Calculated properties

r2SCAN gives the (118) surface plane of MnNi2 [I4_1/amd] a work function Φ of 4.45 eV.
r2SCAN predicts that Hf3Fe2Si3 [Cmcm] has a shear modulus μ of 101 GPa and a Young's modulus of 250 GPa.
r2SCAN gives the (001) surface plane of HoTiGe [P4/nmm] a work function Φ of 2.89 eV.
r2SCAN gives CaPd4Ge2 [P4_2/mnm] a crystal density of 8.44 g/cm³, a signed distance to the hull of all other phases (positive above) of 8 meV atom⁻¹, a cohesive energy per atom of 4.43 eV/atom and a density of states at the Fermi level of 0.53 per eV per atom.